Simulation summary

Task: estimate the r²SCAN+rVV10 result for a W adatom on Cu(110) (remark: this method missed its lab check on barriers; the adatom is metastable, as it's lower once it enters or rearranges the surface; functionals disagree on its spin).
Answer: E$_{a}$ for hopping along the fast-diffusion direction 0.103 eV, surface migration energy by the hopping mechanism, second easiest direction 1.729 eV and E$_{a}$ (exchange mechanism, adatom with surface atom) 0.103 eV